{"formula": "HfZrTi2NbN5", "sg": "No. 44", "case": "[010] axis strained uniaxially by +2%", "xc": "PET-OMAD-S (machine-learned potential)", "strain energy [meV/atom]": 6.548, "uniaxial stress (tension positive) [GPa]": 9.482}
{"formula": "Ti2CrMoAl12", "sg": "P4/mmm", "case": "+0.75% uniaxial strain along [100]", "xc": "r2SCAN meta-GGA", "magnetic moment per atom [μB/atom]": 0.13}